Calculated properties

Within r2SCAN, SrGa2Ge2 (P-3m1) is found to have a net moment of 0.00 μB per atom.
A neutral N monovacancy in orthorhombic EuBN (Cmcm) was studied in r2SCAN, where its change of the net moment by a vacancy equals 0.79 μB.